DFT results

When rhombohedral CaLa2Sc [R-3m] is calculated with DFT-r2SCAN, the mean atomic volume is 35.2 Å³/atom.
When tetragonal La2AuAl7 [P-4m2] is calculated with DFT-r2SCAN, the mean atomic volume is 20.9 Å³/atom.
When monoclinic Cu2AgAu [Cm] is calculated with DFT-r2SCAN, the mean atomic volume is 14.4 Å³/atom.
When SrYPd2P2 [P-3m1] is calculated with DFT-r2SCAN, the mean atomic volume is 20.4 Å³/atom.
When ScPd4Sn [C2/m] is calculated with DFT-r2SCAN, the mean atomic volume is 16.5 Å³/atom.
We ran DFT-r2SCAN on hexagonal LaRh6Ge3Si [P-6m2] and found that its mean atomic volume is 15.5 Å³/atom.
When orthorhombic Sr2PtAg [Amm2] is calculated with DFT-r2SCAN, the mean atomic volume is 28.5 Å³/atom.
When orthorhombic Zr3NbRu4 [Pmmm] is calculated with DFT-r2SCAN, the mean atomic volume is 16.9 Å³/atom.
When orthorhombic CaPdPt [Imma] is calculated with DFT-r2SCAN, the mean atomic volume is 18.7 Å³/atom.
We ran r²SCAN+rVV10 on monoclinic Ag(HF2)2F2 [C2/m] and found that its mean atomic volume is 11.3 Å³/atom.
When C12H13N3O4 [Cc] is calculated with r²SCAN+rVV10, the mean atomic volume is 9.2 Å³/atom.
We ran DFT-r2SCAN on tetragonal V8Al [I4/mmm] and found that its mean atomic volume is 13.7 Å³/atom.